Ti3Sn7O20 (Cmmm) by r2SCAN -> maximum directional lattice thermal conductivity at room temperature from the Boltzmann transport equation with r2SCAN 18.67 W/(m·K)
AlB8Cr8Si3 (Immm) by PBEsol -> shear elastic modulus 171 GPa, Young's modulus 425 GPa